First-principles data

formula & symmetry & functional & result \\
\hline
Co2RhIr2 & Cmmm & r2SCAN & magnitude of the Co spin magnetic moment with spin-orbit coupling 2.09 μ_B; magnitude of the Ir spin magnetic moment with spin-orbit coupling 0.44 μ_B \\
MnVI4 & P2/m & r2SCAN+U+rVV10 & heat of formation -0.8 eV/atom \\